1. F-decorated dangling bond on an As atom bonded to two Ga and one In near the interface between Al2O3 and the In0.5Ga0.5As(110) substrate, 0.6 Å into the In0.5Ga0.5As from interface 1, the upper (110) face of In0.5Ga0.5As against Al2O3: HSE06 (remark: one site in one model; the defect moves or rebonds away from this site; the site was built around H, so may be tight; a lower structure may be missing; the passivant doesn't stay bonded at the defect; its depth differs with its charge; not checked against measurements) fluorine binding energy (> 0 if bound) relative to the interstitial 8.0 Å within In0.5Ga0.5As, EF at mid-gap of In0.5Ga0.5As 1.87 eV, dissociation energy to interstitial F 8.0 Å inside the In0.5Ga0.5As, Fermi level at the bottom of the In0.5Ga0.5As conduction band 1.87 eV